DFT results

With CCSD(T)//ωB97X-D3(BJ), we obtain for the gas-phase electron-impact dissociative ionization e + AlClBr → AlBr⁺ + Cl + 2e (remark: not checked against measurements) a thermochemical threshold E_th(0 K) of 12.04 eV. Calculations on the gas-phase ion-pair formation e⁻ + Ni(MeCp)(allyl) → Ni(allyl)⁺ + MeCp⁻ + e⁻ with PBE0-D3(BJ)//ωB97X-D3(BJ) (remark: not checked against measurements) yield a thermochemical threshold E_th(0 K) of 8.90 eV. Calculations on the gas-phase dissociative electron attachment e⁻ + SiMe3(OMe) → SiMe2(OMe) + CH3⁻ with B2GP-PLYP-D3(BJ)//ωB97X-D3(BJ) (remark: not checked against measurements) yield a thermochemical threshold E_th(0 K) of 3.94 eV. With r2SCAN-D4//ωB97X-D3(BJ), we obtain for the gas-phase dissociative ionization e⁻ + In(OEt) → In + OEt⁺ (rearranged) + 2 e⁻ (remark: not checked against measurements) a thermochemical threshold E_th(0 K) of 9.70 eV. With ωB97M-V//ωB97X-D3(BJ), we obtain for the gas-phase dissociative ionization e⁻ + MoO2Et → Mo(O)Et⁺ (rearranged) + O + 2 e⁻ (remark: not checked against measurements; unsure, as CCSD(T) disagrees; a ground state's spin is unsure) a thermochemical threshold E_th(0 K) of 13.68 eV. With CCSD(T)//ωB97X-D3(BJ), we obtain for the gas-phase DEA reaction HOCH₂CH₂OH + e⁻ → HOCH₂CH₂O + H⁻ (parent molecule: ethylene glycol) (remark: not checked against measurements) a thermochemical threshold E_th(0 K) of 3.76 eV. Calculations on the gas-phase dissociative electron attachment e⁻ + W(NtBu)(NMe2)2 → W(NtBu)(NMe2) + NMe2⁻ with B2GP-PLYP-D3(BJ)//ωB97X-D3(BJ) (remark: not checked against measurements; a ground state's spin is unsure) yield a thermochemical threshold E_th(0 K) of 3.93 eV. With B2GP-PLYP-D3(BJ)//ωB97X-D3(BJ), we obtain for the gas-phase dissociative electron attachment e⁻ + Si(OH)(OtBu) → Si(OtBu) + OH⁻ (remark: not checked against measurements) a thermochemical threshold E_th(0 K) of 3.53 eV.